Computed values

1. monoclinic Ga2O3, complex formed by a F-for-O substitution and a Fe-for-Ga substitution, charge +1, spin 5/2, on the O site with 3 Ga at a mean 1.91 Å and the Ga site with 6 O at a mean 2.00 Å, about C1 symmetry, nucleus: Ga with 4 O at 1.83 to 1.86 Å, 3.35 Å from the atom with the most spin: r2SCAN on HSE06 geometries ⁶⁹Ga nuclear quadrupole coupling eQV_zz/h 15.1 MHz, site spin magnetisation (Voronoi-cell integration) 0.008 electrons
2. GaN, complex formed by a Mn-for-Ga substitution and a N monovacancy, charge +1, spin 2, about Cs symmetry, nucleus: Ga with 4 N at 1.93 to 1.98 Å, 3.12 Å from the atom with the most spin, mean of 2 alike: DD-PBE0 on HSE06 geometries ⁶⁹Ga nuclear quadrupole coupling eQV_zz/h 12.4 MHz, site spin magnetisation (Voronoi-cell integration) 0.002 electrons